Calculations on antiperovskite Li3OCl with HSE06 hybrid DFT yield a theoretical band gap Eg of 6.44 eV. Calculations on stannite CuZn2InSe4 with r2SCAN+rVV10 yield a γ_(001) for the most stable termination of 0.639 J/m^2. With r2SCAN meta-GGA, we obtain for L21 Rh2MnSn an E_f of -0.60 eV per atom. With RPBE, we obtain for the (10-110) surface of Bi2Sb2S3 (space group R-3m) a RPBE ΔE_ads(*H) of 0.13 eV. With G0W0 with spin-orbit coupling, we obtain for Rb2WO4 (space group C2/m) a theoretical band gap Eg of 7.40 eV. With r2SCAN+rVV10, we obtain for the (001) surface of Ag(AsF6)F (space group Pnma) a surface energy γ of 0.30 J/m^2. With r2SCAN meta-GGA, we obtain for the (010) surface of AgPtSbS2 (space group Cmc2_1) a surface energy γ of 0.47 J/m^2. With r2SCAN meta-GGA, we obtain for PbY5Te4 (space group I4/m) an E_f of -1.43 eV per atom.